At the DFT (PBEsol) level, BaGaSn (space group P63/mmc, No. 194) (wavelength: 1064, thickness: 10) shows a least plasma energy over polarisations of 2.30 eV, a reflectance at 1064 nm of 50 %, a plasmonic quality −ε1/ε2 at 1064 nm of 0.00, a lightness L* of 72, a redness a* of 7 and a yellowness b* of 0.00.